Computed values

hBN with C on B(-1,0) B(0,0) B(1,0) B(1,1) N(-1,-1) N(0,-1) N(1,0) and Be on B(0,1) at (+1, +2)% strain by r2SCAN ΔSCF energy and orbital transition dipole, with a fixed refractive index → radiative lifetime 1.63 ns
neutral OV center in 3C-SiC under (0, 0, −1)% strain by ΔSCF r2SCAN with transition dipole from the orbitals → radiative lifetime 27.6 ns
neutral OV center in 3C-SiC under (+0.5, +0.5, 0)% strain by ΔSCF r2SCAN with transition dipole from the orbitals → radiative lifetime 29.1 ns